DFT results

Formula & Space group & System & Method & Result \\
\hline
triclinic CaSn$_{2}$S$_{5}$ & P$\bar{1}$ & - & HISS & theoretical E$_{gap}$ 2.12 eV \\
TaNi2Al3 & P4/mmm & (110) surface, 6.1 Å film & GGA-PBEsol & WF 4.59 eV \\